First-principles data

Task: estimate the DFT (r2SCAN) result for AgLaRu2Ge2 (silver lanthanum ruthenium germanide) (space group P4mm).
Answer: average volume per atom 19.4 Å^3/atom